BiSnInMg in P4mm, (110) face, film 14.6 angstroms in thickness by r2SCAN => surface energy 0.35 J/m²
Ni$_5$Mn in Cmmm, (100) face, film 3.5 angstroms in thickness by vdW-DF-cx (remark: doubtful: it includes the strain energy of another functional's geometry) => surface energy 2.94 J/m²
NiHfGe in F$\bar{4}$3m, (110) face, film 12.3 angstroms in thickness by HSE03 (remark: doubtful: it includes the strain energy of another functional's geometry) => surface energy 2.36 J/m²
Al$_3$FeMn$_2$ in P4/mmm, (110) face, film 8.0 angstroms in thickness by vdW-DF (remark: doubtful: it includes the strain energy of another functional's geometry) => surface energy 1.79 J/m²